Simulation summary

Q: What does PBEsol give for the (11$\bar{2}$0) surface plane of GaInNSb in R3m (5.8 Å slab) (remark: doubtful)?
A: The work function Φ is 4.67 eV.

Task: estimate the LDA result for Cu3AgO2 in R-3m.
Answer: transverse wave speed c$_{T}$ in a polycrystalline solid 1.354 km/s and elastic-constant Debye temperature T$_{D}$ 194.6 K

Task: estimate the LDA result for Hf2ZrS4Se2 in C2/m.
Answer: calculated VBM–CBM gap 0.63 eV

Q: What does PBEsol give for InAl$_{3}$As$_{2}$Sb$_{2}$ in Fmm2?
A: The hole conductivity effective mass (directional harmonic mean) is 0.133 m₀ and the mixing enthalpy with respect to P$\bar{4}$m2 In$_{2}$AsSb and P$\bar{4}$m2 Al$_{2}$AsSb is 2.544 meV/atom.

Q: What does PET-OMat-S (machine-learned potential) give for wurtzite SnC in P63mc?
A: The average volume per atom is 16.4 Å^3/atom.

Q: What does HSE06@PBE give for a 2D form of LiO$_{4}$I in I4$_{1}$/a (4-layer)?
A: The valence band maximum below the vacuum level is 9.76 eV.

Task: estimate the LDA result for ordered Sr$_{0.5}$Ca$_{0.5}$Te in P4/mmm.
Answer: calculated E$_{g}$^dir 1.568 eV

Task: estimate the PBEsol result for the $\mathrm{Te_{I}}$ defect in NaI in Fm$\bar{3}$m (Te doping level: 12.5%).
Answer: lattice parameter along the a axis 6.385 angstrom, average distance from the dopant site to its 6 nearest neighbors 3.196 angstrom and atomic volume change ΔΩ/Ω$_{0}$ -0.330 %